Simulation summary

- monoclinic Zn$_5$Au$_3$La (P2$_1$/m): DFT (r2SCAN) volume 18.3 Å³/atom
- tetragonal In$_2$AgSbTe$_2$ (I-4m2): r²SCAN+rVV10 volume 33.9 Å³/atom
- tetragonal Al$_8$Zn$_3$Fe$_7$Mg$_2$ (P4/mmm): a learned potential, on a structure that the potential relaxed and DFT didn't equilibrium volume V$_0$ from ML force field relaxation only (no DFT relaxation) 13.21 Å³/atom, MLFF formation energy E$_{form}$ of the MLFF-optimised structure without DFT re-optimisation -0.174 eV/atom, ΔE$_{MLIP}$ vs. competing phases (MLIP-relaxed, not DFT-relaxed) 52 meV atom⁻¹
- monoclinic Mo$_2$O$_3$ (P2$_1$/m): DFT (r2SCAN) elastic shear modulus 100 GPa, Young's modulus of elasticity 256 GPa
- Mn2CoSi3 (P63/mcm): DFT (r2SCAN) density 5.85 g/cm³, signed distance to the hull of all other phases (positive above) 157 meV atom⁻¹, E$_{coh}$ 4.44 eV/atom, Fermi-level density of states 0.46 per eV per atom
- tetragonal Pd$_4$Co$_{12}$N$_3$ (I4/mmm): DFT (r2SCAN) net magnetic moment μ 1.22 μB/atom
- monoclinic HfYGe$_2$N$_5$ (C2/m): DFT (r2SCAN) volume 14.8 Å³/atom
- tetragonal Ga$_2$RhMn (P4/mmm): DFT (r2SCAN) computed E$_g$ 0.00 eV